compound, symmetry, case, theory, result
Ba4SrAu2O8, I4/mmm, electrons, r2SCAN + SOC, absolute Seebeck coefficient S(T = 600 K) at doping level N = 1e+18 cm⁻³ -579 μV/K; absolute Seebeck coefficient S(T = 600 K) at doping level N = 1e+19 cm⁻³ -382 μV/K; absolute Seebeck coefficient S(T = 600 K) at doping level N = 1e+20 cm⁻³ -196 μV/K; absolute Seebeck coefficient S(T = 600 K) at doping level N = 1e+21 cm⁻³ -70 μV/K
BiZn2O2(PO4), Pnma, -, r2SCAN, static dielectric constant ε_0 14.5